{"compound": "Cu2Ga2Se3S", "space_group": "C2", "system": "(110) surface", "method": "r²SCAN", "surface energy [J/m²]": 0.5}
{"compound": "Mn2Pd5Zn", "space_group": "Cmmm", "system": "(221) surface", "method": "r²SCAN", "surface energy [J/m²]": 1.5}
{"compound": "AlCo4Mn3(100) surface", "space_group": "I4/mmm", "method": "r²SCAN", "surface energy [J/m²]": 2.4}
{"compound": "OSb3Zr5(10-11) surface", "space_group": "P63/mcm", "method": "PBEsol", "surface energy [J/m²]": 1.2}
{"compound": "MgTa2O6", "space_group": "P42/mnm", "system": "(110) surface", "method": "r²SCAN", "surface energy [J/m²]": 1.1}
{"compound": "AlFeMn(10-10) surface", "space_group": "P63/mmc", "method": "r²SCAN", "remark": "perhaps lowered by a distortion", "surface energy [J/m²]": 2.3}
{"compound": "Cd6O8Sn(311) surface", "space_group": "Fm-3m", "method": "r²SCAN", "remark": "may be polar", "surface energy [J/m²]": 1.2}
{"compound": "CaYZn10(011) surface", "space_group": "Pmmm", "method": "r²SCAN", "surface energy [J/m²]": 1.2}